rev-vdW-DF2 gives the Mo_n cluster (n = 3) on silylated α-cristobalite SiO2(101) (OSiMe3 coverage 2.4 nm⁻², OH coverage 2.4 nm⁻²) (most stable configuration found, no reaction with the surface) (remark: the same calculation in r2SCAN+rVV10 missed its lab check; an atom lies within the surface; may include a change of the surface itself; rests on an intact structure that is metastable against reacting with the surface; the program warned about an electronic state) an energy released per atom when isolated adatoms aggregate into the cluster (positive if exothermic) of 2.36 eV and a ΔE for detaching one adatom to infinite separation on the surface of 2.65 eV.
r2SCAN+rVV10 gives a 3-atom Ni cluster on monolayer MoS2 (lowest form found, unreacted with the surface) (remark: this method missed its lab check) an energy released per atom when isolated adatoms aggregate into the cluster (positive if exothermic) of 0.09 eV, a ΔE for detaching one adatom to infinite separation on the surface of 0.20 eV, a per-atom energy with the bulk metal as zero of 1.49 eV and a mean adsorption energy per atom relative to free atoms (positive = exothermic) of 3.36 eV.
r2SCAN+rVV10 gives Ru_2 on TiN(111):NH, with NH in all sites of the next N layer (most stable configuration found, no reaction with the surface) (remark: this method missed its lab check; rests on an intact structure that is metastable against reacting with the surface; an idealized termination) an energy released per atom when isolated adatoms aggregate into the cluster (positive if exothermic) of -0.13 eV, a ΔE for detaching one adatom to infinite separation on the surface of -0.25 eV, a per-atom energy with the bulk metal as zero of 3.87 eV and a mean adsorption energy per atom relative to free atoms (positive = exothermic) of 2.80 eV.
rev-vdW-DF2 gives Sb_2 cluster on the clean m-HfO2(-111) surface (most stable configuration found, no reaction with the surface) (remark: the same calculation in r2SCAN+rVV10 missed its lab check) an energy released per atom when isolated adatoms aggregate into the cluster (positive if exothermic) of 1.00 eV, a ΔE for detaching one adatom to infinite separation on the surface of 2.01 eV and a mean adsorption energy per atom relative to free atoms (positive = exothermic) of 2.25 eV.
r2SCAN+rVV10 gives a 5-atom Bi cluster adsorbed on H-passivated Si(100)-2×1, one H bonded to every dimer atom (most stable configuration found, no reaction with the surface) (remark: this method missed its lab check; rests on an intact structure that is metastable against reacting with the surface) an energy released per atom when isolated adatoms aggregate into the cluster (positive if exothermic) of 1.71 eV, a ΔE for detaching one adatom to infinite separation on the surface of 1.30 eV and an E_frag (3 + 2 atoms, fragments adsorbed) of 2.43 eV.
r2SCAN+rVV10 predicts that niobium cluster containing 2 atoms, supported on copper(111) (most stable configuration found, no reaction with the surface) (remark: this method missed its lab check) has an energy released per atom when isolated adatoms aggregate into the cluster (positive if exothermic) of 1.17 eV, a ΔE for detaching one adatom to infinite separation on the surface of 2.35 eV, a per-atom energy with the bulk metal as zero of 2.16 eV and a mean adsorption energy per atom relative to free atoms (positive = exothermic) of 4.60 eV.
rev-vdW-DF2 gives an adsorbed tin cluster of 4 atoms on clean GaN(10-10) (most stable configuration found, no reaction with the surface) (remark: the same calculation in r2SCAN+rVV10 missed its lab check) an energy released per atom when isolated adatoms aggregate into the cluster (positive if exothermic) of 0.62 eV, a ΔE for detaching one adatom to infinite separation on the surface of 1.13 eV and an E_frag (2 + 2 atoms, fragments adsorbed) of 1.41 eV.
r2SCAN+rVV10 predicts that a supported W_2 cluster on bare α-Al2O3(0001) (most stable configuration found, no reaction with the surface) (remark: this method missed its lab check) has an energy released per atom when isolated adatoms aggregate into the cluster (positive if exothermic) of 1.46 eV, a ΔE for detaching one adatom to infinite separation on the surface of 2.92 eV, a per-atom energy with the bulk metal as zero of 4.65 eV and a mean adsorption energy per atom relative to free atoms (positive = exothermic) of 3.70 eV.
rev-vdW-DF2 predicts that W_5 cluster on uncovered β-Si3N4(0001) (most stable configuration found, no reaction with the surface) (remark: the same calculation in r2SCAN+rVV10 missed its lab check; the surface is metastable, as it has a lower form; the flat form isn't level) has an energy released per atom when isolated adatoms aggregate into the cluster (positive if exothermic) of 0.04 eV, a ΔE for detaching one adatom to infinite separation on the surface of -0.29 eV, a per-atom energy with the bulk metal as zero of 1.63 eV and a mean adsorption energy per atom relative to free atoms (positive = exothermic) of 7.10 eV.
r2SCAN+rVV10 predicts that an adsorbed silver cluster of 4 atoms on clean InP(110) (most stable configuration found, no reaction with the surface) (remark: this method missed its lab check; an atom lies within the surface) has an energy released per atom when isolated adatoms aggregate into the cluster (positive if exothermic) of 0.54 eV, a ΔE for detaching one adatom to infinite separation on the surface of 0.90 eV, a per-atom energy with the bulk metal as zero of 0.68 eV, a mean adsorption energy per atom relative to free atoms (positive = exothermic) of 2.49 eV and an E_frag (2 + 2 atoms, fragments adsorbed) of 0.10 eV.
r2SCAN+rVV10 predicts that Bi_3 on clean distorted-cubic TaN(100) (most stable configuration found, no reaction with the surface) (remark: this method missed its lab check; the slab's magnetism may be an artefact; a cluster changed between flat and heaped in this method; a soft, vacancy-free slab, unlike the real crystal) has an energy released per atom when isolated adatoms aggregate into the cluster (positive if exothermic) of 0.36 eV, a ΔE for detaching one adatom to infinite separation on the surface of 0.51 eV and a mean adsorption energy per atom relative to free atoms (positive = exothermic) of 3.06 eV.
r2SCAN+rVV10 predicts that a 3-atom Al cluster on monolayer WSe2 (lowest form found, unreacted with the surface) (remark: this method missed its lab check; the program warned about an electronic state) has an energy released per atom when isolated adatoms aggregate into the cluster (positive if exothermic) of 0.72 eV and a ΔE for detaching one adatom to infinite separation on the surface of 1.35 eV.
r2SCAN+rVV10 predicts that platinum cluster containing 6 atoms, supported on ruthenium(0001) (most stable configuration found, no reaction with the surface) (remark: this method missed its lab check; a larger cell may hold a lower, longer shape) has an energy released per atom when isolated adatoms aggregate into the cluster (positive if exothermic) of 0.45 eV, a ΔE for detaching one adatom to infinite separation on the surface of 0.94 eV, a per-atom energy with the bulk metal as zero of 0.08 eV, a mean adsorption energy per atom relative to free atoms (positive = exothermic) of 6.03 eV, an E_frag (4 + 2 atoms, fragments adsorbed) of 1.32 eV and an E_frag (3 + 3 atoms, fragments adsorbed) of 0.98 eV.
DFT (PBEsol) gives Ti_5 cluster on graphene (most stable configuration found, no reaction with the surface) (remark: the same calculation in r2SCAN+rVV10 missed its lab check) an energy released per atom when isolated adatoms aggregate into the cluster (positive if exothermic) of 1.77 eV, a ΔE for detaching one adatom to infinite separation on the surface of 2.30 eV, a per-atom energy with the bulk metal as zero of 1.95 eV, a mean adsorption energy per atom relative to free atoms (positive = exothermic) of 3.87 eV and an E_frag (3 + 2 atoms, fragments adsorbed) of 2.26 eV.